DFT results

crystal	space group	system	method	remark	result
HgZnS2	No. 6	-	DFT (r2SCAN)	-	lattice parameter a 6.914 Å; lattice parameter b 3.977 Å; c 9.882 Å
HgZn3SeTe3	No. 38	neutral Vac_Zn (next to 1 Se and 3 Te), relative to the pure elements, supercell of 32 atoms	PET-MAD-S 1.6 (machine-learned potential)	-	E_f 1.87 eV
Ir2Cu3Al5	No. 12	neutral Ir_i, relative to the pure elements, supercell of 30 atoms	SevenNet-0 (machine-learned potential)	-	E_f -1.14 eV
Nb5Si3	No. 69	Zn_Nb (site 3 of 3), on 1 of 20 sublattice sites	hybrid DFT (HSE06)	doubtful: it includes the strain energy of another functional's geometry	energy of substitution 2.31 eV
Sr2PbGe2	No. 65	-	r2SCAN+rVV10	-	ΔE_f -0.65 eV atom⁻¹
AgFeI4	No. 82	-	PET-OMat-S (machine-learned potential)	not the ground state	ΔE_f -0.37 eV atom⁻¹
SrTaIr2Al	No. 119	(100) face, t_film = 6.3 Å	mTASK	-	electron work function 3.22 eV
CaLa2Ag6	No. 191	-	r2SCAN+D4+SOC	-	D(E) averaged from about 0.4 eV below to about 0.4 eV above E_F 0.648 states/eV per atom